Computed values

Crystal	Case	Functional	Remark	Binding energy against the free atom (positive if bound) [eV]
single Rh atom adsorbed on the pristine β-Mo2N(001) surface	adsorbed without reacting with the surface	RPBE	the same calculation in r2SCAN+rVV10 missed its lab check	4.59
lone Co ad-atom on Ru(0001)	adsorbed without reacting with the surface	r²SCAN+rVV10	this method missed its lab check	4.03